{"formula": "amorphous InGaZnO4 of low density (5.24 g/cm³)", "case": "Zn atom (neighbours O at 1.93, 2.03 and 2.05 Å; H at 1.69 Å; nearest metal Zn at 3.06 Å; 1.69 Å from the defect) at interstitial H (charge -1; as H on metal; nearest metals Zn at 1.7 Å, Zn at 1.8 Å, In at 3.1 Å, In at 3.4 Å and Zn at 3.7 Å)", "xc": "r²SCAN", "remark": "not checked against measurements; a learned potential made the glass; the structure isn't a minimum in HSE06; usually not the lowest form at this charge; includes a lasting rearrangement of the glass; without the cell's charged background, about 0.2 eV higher per unit of positive charge; with the core hole its sign may differ", "initial-state Zn 1s binding-energy shift (relative to its element's mean in the defect-free film) [eV]": 0.73, "initial-state Zn 1s binding-energy shift (relative to the same atom without the defect) [eV]": 0.68}